Calculated properties

When LaZrSbO6 in P312 is calculated with r²SCAN+D3(BJ)-ATM, the average volume per atom is 14.4 Å³/atom.

We ran PBEsol on Y4P3Bi in Pm-3m and found that its average volume per atom is 24.1 Å³/atom.

We ran r²SCAN+rVV10 on HfTiPd in Pnma and found that its average volume per atom is 18.1 Å³/atom.

When VRu2Si in P42/mmc is calculated with r2SCAN, the average volume per atom is 12.9 Å³/atom.

When CdZn2HgS3Se in P1 is calculated with Stillinger-Weber (force field), the average volume per atom is 23.0 Å³/atom.

We ran r2SCAN on Mn2Fe2PdNi3 in P4/mmm and found that its average volume per atom is 12.4 Å³/atom.

We ran r²SCAN+D3(BJ) on MoSSe in Pmmn and found that its average volume per atom is 19.3 Å³/atom.

We ran rVV10 on SnGeSSe3 in Cm and found that its average volume per atom is 24.5 Å³/atom.